Calculated properties

Compound, Symmetry, Theory, Remark, Average electron effective mass [m₀]
Zn4AlGa3P4O4, P1, DFT (r2SCAN), -, 0.20
CuHg2AlS4, I-42m, HLE17, -, 0.18
Cs2SrZn2S4, C2/m, optB88-vdW, -, 0.28
Sr3Zn3Bi2AsH3, R3, LDA+U, doubtful, 0.10
Ca4HgO5, I4/m, DFT (PBEsol), -, 0.40
KGa2F7, Cmmm, DFT (PBEsol), -, 0.45
MgCd5S4Se2, Cm, DFT (PBEsol), -, 0.12
CdSrICl3, R3m, DFT (LDA), -, 0.49
ordered In0.8Al0.2Sb, I-4, AK13, -, 0.05
CsSr2F5, I4/mmm, rev-vdW-DF2, -, 0.52
Al5P2As2Sb, R3m, hybrid DFT (HSE06), -, 0.32
HfZrRh2Sb2, R3m, rMGGAC, -, 1.52
Li3Lu2ScSe6, P-31m, TASK, -, 0.72
Sr3Ag2Mg2P4, P-3m1, optB88-vdW, -, 0.43
Ag2SbAlTe4, I-4, DFT (PBEsol), -, 0.52
PbZn3Se4, R3m, PBEsol+D3(BJ), -, 0.60
BeAu2Br4, I-42m, hybrid DFT (HSE06), -, 0.27
KRb3Ag2Sb2, Pm, DFT (PBEsol), -, 0.37
GeAlSbSe, P3m1, EV93, -, 0.19
Na2HfO3, C2/c, r2SCAN+D3(BJ), -, 0.51
YSbO4, I41/a, DFT (r2SCAN), -, 0.43
Sc3InY2N6, Pmmm, DFT (r2SCAN), -, 0.31
Al2Se2Te, I41md, HLE17, doubtful, 0.55
Na2LiTaO4, Cm, v2-sregTM, doubtful, 1.08